DFT results

Calculations on orthorhombic CsRbPtTe2 [Imm2] with r2SCAN+rVV10 yield a theoretical band gap of 1.14 eV.

With r2SCAN meta-GGA, we obtain for GaGeV8S16 [P-4m2] a bulk over shear modulus of 1.49, a longitudinal sound speed of 5.96 km/s, a transverse sound speed of 3.55 km/s, a mean sound speed of 3.93 km/s, a Debye temperature of 448 K and a minimum lattice thermal conductivity of 1.1 W/(m K).

Calculations on triclinic C8H9BrOS [P-1] with r2SCAN+rVV10 yield a gap slope with pressure of -146 meV/GPa, a theoretical gap slope with log volume of 1.68 eV, a theoretical least direct gap slope with log volume of 1.96 eV and a hydrostatic bulk modulus of 11.6 GPa.

Calculations on LaSi [Cmcm] with r2SCAN meta-GGA yield an energy of formation of -0.81 eV per atom. Experimentally, LaSi (Pnma) has a formation enthalpy of -130 kJ/mol (298 K).

Calculations on hexagonal InMoS2 [P6_3/mmc] with r2SCAN+rVV10 yield an energy of formation of -0.67 eV per atom.

Calculations on orthorhombic SrY2GeN4 [Cmcm] with r2SCAN meta-GGA yield a mean electron mass of 0.43 electron masses.

With r2SCAN meta-GGA, we obtain for cubic Cs2AgPdF6 [Fm-3m] a magnetisation of 0.068 T and a spin polarisation at Fermi level of 100 %.

With r2SCAN meta-GGA, we obtain for orthorhombic Nb3B4 [Immm] an interband ε2 (3 eV) of 16 and an interband ε2 (5 eV) of 12.

With r2SCAN meta-GGA, we obtain for rhombohedral CuGePSe [R3m] a band centre from the Fermi level (filled shells, P 3p) of -4.61 eV, an electrons per atom (filled shells, Se 4p) of 4.7 and a band centre from the Fermi level (filled shells, Se 4p) of -3.98 eV.

With r2SCAN+rVV10 shifted to the HSE06 gap, we obtain for trigonal Cu3P2Se8 [P-3m1] a refractive index at long wavelengths of 3.37, an electronic permittivity of 11.4, a refractive index at 589 nm of 3.45, a birefringence at long wavelengths of 0.180, a birefringence at 589 nm of 0.555 and an onset of direct absorption at 1 per μm of 1.04 eV.

Calculations on Zn5In2Te8 [I-4m2] with r2SCAN+rVV10 shifted to the HSE06 gap yield a theoretical onset above band gap of 0.12 eV, an onset of direct absorption at 10 per μm of 2.63 eV, a direct absorption at 589 nm of 3.0 per μm and an efficiency of an ideal solar cell 0.5 μm thick by direct absorption of 27.3 %.

With r2SCAN+rVV10, we obtain for monoclinic Rb4N2Br3 [C2/c] a mean Bader charge (Rb) of 0.84 e, a mean Bader charge (N) of -0.42 e and a mean Bader charge (Br) of -0.84 e.

With r2SCAN meta-GGA, we obtain for VCrB3 [Cmcm] a plasma frequency of 2.83 eV, a rms Fermi velocity of 2.48 ×10⁵ m/s, a resistivity times mean free path of 16.6 ×10⁻¹⁶ Ω m², a lowest plasma frequency of 2.55 eV, a highest plasma frequency of 3.24 eV and a resistivity times mean free path along best axis of 13.2 ×10⁻¹⁶ Ω m².

With r2SCAN meta-GGA, we obtain for orthorhombic CeY3N4 [Cmmm] a states at the Fermi level per eV per atom of its element (Ce 5d) of 0.20, a states at the Fermi level per eV per atom of its element (Ce 4f) of 2.31, a states at the Fermi level per eV per atom of its element (Y 4d) of 0.19 and a states at the Fermi level per eV per atom of its element (N 2p) of 0.038.

Calculations on tetragonal Ru5Al4Sn [P4/mmm] with r2SCAN meta-GGA yield a states at the Fermi level of 0.67 per eV per atom.

Calculations on tetragonal Y5ZnAl4 [P4/mmm] with r2SCAN meta-GGA yield an electrons per atom (filled shells, Y 4d) of 2.3, a band centre from the Fermi level (filled shells, Y 4d) of -2.00 eV, an electrons per atom (filled shells, Zn 3d) of 9.9, a band centre from the Fermi level (filled shells, Zn 3d) of -7.21 eV, an electrons per atom (filled shells, Al 3p) of 2.2 and a band centre from the Fermi level (filled shells, Al 3p) of -2.16 eV.

With r2SCAN+U, we obtain for triclinic Li5Ni4AlO10 [P1] a nearest neighbours (Al–O) of 1.87 Å, a nearest neighbours (Ni–O) of 1.89 Å and a nearest neighbours (Li–O) of 2.01 Å.

With r2SCAN meta-GGA, we obtain for orthorhombic MnPt6Zn5 [Cmmm] a states at the Fermi level of 0.24 per eV per atom.

Calculations on rhombohedral Y2Pt6Si [R-3m] with r2SCAN meta-GGA yield a nearest neighbours (Pt–Si) of 2.39 Å and a nearest neighbours (Y–Pt) of 2.93 Å.

Calculations on C13H18O3 [P21] with r2SCAN+rVV10 yield a mean electron mass of 9.10 electron masses.

Calculations on VFe3Ni4 [I4/mmm] with r2SCAN meta-GGA yield a states at the Fermi level of 0.51 per eV per atom.

With r2SCAN meta-GGA, we obtain for orthorhombic Mg5Ag2In4 [Pbam] a mean Bader basin volume (Mg) of 7.3 Å³, a mean Bader basin volume (Ag) of 30.3 Å³ and a mean Bader basin volume (In) of 34.2 Å³.

With r2SCAN meta-GGA, we obtain for hexagonal TmAgSn [P6_3mc] an energy of formation of -0.62 eV per atom.

With r2SCAN meta-GGA, we obtain for monoclinic Sc2IrSi3 [Cm] an absorption of a small sphere in water (400 to 700 nm) of 13 μm²/μm³ and an absorption of a small sphere in water (700 to 1350 nm) of 4.5 μm²/μm³.